Calculated properties

Q: What does HSE06 give for CaRu₂Ga₃(110) (Cmcm, #63) (12.1 Å thin film)?
A: The calculated E_gap is 0.00 eV.

Q: What does HSE06 give for Sc₂S (P4/nmm, #129)?
A: The mean density of states in a window of roughly ±0.4 eV centred on EF is 0.513 states/eV per atom.

Task: estimate the LDA result for a thin (010)-oriented layer of Ni₅Si (ca. 11 Å thick, outermost nickel exchanged for cobalt).
Answer: workfunction 4.29 eV

Task: estimate the HSE06 result for PdIn(001) (P2₁3, #198) (10.4 Å thin film).
Answer: workfunction 4.30 eV

Task: estimate the PET-OMAD-S (machine-learned potential) result for La3Pd6Zn2Al (P-3m1).
Answer: frequency of the lowest Γ-point optical mode (negative values denote imaginary frequencies) 31.09 cm-1

Q: What does PET-OMat-S (machine-learned potential) give for AuAgCu₂ (Pmmm, #47)?
A: The isotropic shear modulus μ (Hill approximation) is 31.95 GPa, the Hill-averaged Young's modulus is 88.22 GPa, the ν (Hill average) is 0.381, the polycrystalline longitudinal elastic wave velocity vl is 3.703 km/s, the polycrystalline transverse sound velocity is 1.627 km/s and the θD from elastic constants is 222.4 K.

Q: What does r²SCAN+D3(BJ) give for a neutral scandium-site vacancy (site 1 of 3) in Y₃Sc₄InN₈ (P4̄m2, #115) (32 atoms per supercell, pure elements as reference)?
A: The formation enthalpy is 9.82 eV.

Q: What does r²SCAN+D3(BJ)-ATM give for Mg substituting for Sc in ScGaAlN3 (Cmc21) (1 in 4)?
A: The substitution energy is 3.61 eV.

Task: estimate the r2SCAN result for Fe4PtPd (P2/m).
Answer: spin polarisation in the vicinity of the Fermi level -60.72 % and maximum spin magnetic moment on a single atom 3.013 μB

Q: What does HSE06 give for MgPd₆Ag₅(010) (Cmmm, #65) (18.0 Å thin film)?
A: The mean density of states in a window of roughly ±0.2 eV centred on EF is 0.297 states/eV per atom.

Task: estimate the r²SCAN+SOC result for indium at the tin position in NiCuSn₄ (P4/mmm, #123) (1 out of 16).
Answer: mean density of states in a window of roughly ±0.4 eV centred on EF 0.369 states/eV per atom

Q: What does HSE06 give for a neutral Cu vacancy (9-fold site) in YCu2Zn (Pnma) (32-atom cell)?
A: The mean density of states in a window of roughly ±0.4 eV centred on EF is 0.434 states/eV per atom.